Calculated properties

Formula & System & Functional & Remark & Adsorption energy, defined as E(adsorbate/surface) − E(surface) − E(free adsorbate) [eV] \\
\hline
EtSH adsorbed on bare α-quartz SiO2(0001), closed by siloxane bridges & molecular adsorbate, areal density 0.70 nm⁻² & ωB97M-V//r2SCAN+rVV10 & not checked against measurements & -0.33 \\